We ran DFT-PBEsol on Pb3Hf2TiO9 (P3m1) and found that its formation energy is -2.5 eV/atom.
When rhombohedral Pb$_8$Si$_7$C (R3m, no. 160) is calculated with DFT-PBEsol, the formation energy is 0.6 eV/atom.